DFT (r2SCAN) run on Ta2AgAl3 (P63/mmc), neutral Al-on-Ag antisite, 36-atom cell, from the pure elements finished: energy of formation = -0.2 eV
DFT (LDA) run on tetragonal BeCdSe₂ (#122), Mg_Be, 1 in 8 finished: calculated largest energy gap near the Fermi level = 1.517 eV, calculated E_gap (HOMO-LUMO) = 1.517 eV
hybrid DFT (HSE06) run on (112̄0)-oriented trigonal MgCd₂HgTe₄ surface (#156), 9.2 Å film finished: calculated band gap = 2.2 eV
HISS+SOC run on (001)-oriented monoclinic LuNbO₄ surface (#12), 13.5 Å film finished: calculated direct band gap = 6.001 eV
DFT (r2SCAN) run on triclinic SbAsN₂O₂ (#1) finished: theoretical density = 4.098 g/cc, mean nearest-neighbour distance = 1.778 angstrom, mean interatomic distance between antimony and its 4 nearest neighbouring atoms = 1.942 angstrom, mean interatomic distance between arsenic and its 4 nearest neighbouring atoms = 1.751 angstrom
DFT (r2SCAN) run on orthorhombic V₄HfTiO₁₀ (#38), neutral Va_O (next to 2 Ti and 2 V), 48-atom cell finished: total magnetic moment per cell = 24 Bohr magnetons, max. atomic spin moment m_s = 1.614 Bohr magnetons
PET-OMat-S (machine-learned potential) run on orthorhombic Hf₆In₅Sb (#65) finished: Voigt–Reuss–Hill shear modulus = 39.07 GPa, VRH Young's modulus = 103.2 GPa, Poisson's ratio (Voigt–Reuss–Hill average) = 0.321, longitudinal wave velocity of the polycrystalline aggregate = 3.635 km s⁻¹, shear sound speed (polycrystalline) = 1.867 km s⁻¹, Debye temperature derived from elastic moduli = 222.8 K
LAK run on AlB2-type TiB₂ (#191), Cd_Ti, 1 in 8 finished: DOS within ~0.4 eV of E_F = 0.167 states/eV per atom
vdW-DF-cx run on In2Al4As5Sb (P3m1), Sn substituting for Al (site 2 of 4), 1 in 16 (remark: doubtful: it includes the strain energy of another functional's geometry) finished: substitution energy E_sub = 1.3 eV
DFT (r2SCAN) run on Ti3Se4 (P63/m), Y substituting for Ti, 1 in 12 finished: substitution energy E_sub = -0.7 eV
hybrid DFT (HSE06) run on orthorhombic BaAu₂P₄ (#70), Pb_P, 1 in 16 finished: calculated E_gap (HOMO-LUMO) = 0.000 eV
r2SCAN+rVV10 run on (001)-oriented monoclinic NiAu₂Sn₄ surface (#12), 5.8 Å film (remark: doubtful) finished: DOS within ~0.2 eV of E_F = 0.492 states/eV per atom